Simulation summary

Q: What does r²SCAN give for Ho2Ru3Ge5 [Ibam]?
A: The states at the Fermi level per eV per atom of its element (Ho 5d) is 0.12, the states at the Fermi level per eV per atom of its element (Ru 4d) is 0.21, the states at the Fermi level per eV per atom of its element (Ge 4s) is 0.010 and the states at the Fermi level per eV per atom of its element (Ge 4p) is 0.086.

Q: What does r²SCAN give for Pt₄Pd₃Ir [I4/mmm]?
A: The states at the Fermi level per eV per atom of its element (Ir 5d) is 2.07, the states at the Fermi level per eV per atom of its element (Pd 4d) is 1.56 and the states at the Fermi level per eV per atom of its element (Pt 5d) is 1.28.

Q: What does r²SCAN give for AuAg₃Pd₄ [I4/mmm]?
A: The states at the Fermi level per eV per atom of its element (Pd 4d) is 0.50, the states at the Fermi level per eV per atom of its element (Ag 4d) is 0.071 and the states at the Fermi level per eV per atom of its element (Au 5d) is 0.12.

Q: What does r²SCAN give for Ga₂PdLa [R3̄m]?
A: The states at the Fermi level per eV per atom of its element (La 5d) is 0.60, the states at the Fermi level per eV per atom of its element (La 4f) is 0.082, the states at the Fermi level per eV per atom of its element (Pd 4d) is 0.21, the states at the Fermi level per eV per atom of its element (Ga 4s) is 0.029 and the states at the Fermi level per eV per atom of its element (Ga 4p) is 0.41.